Calculated properties

r2SCAN+rVV10 run on TlTi2(PO4)3 (No. 167) finished: formation energy per atom = -2.69 eV atom⁻¹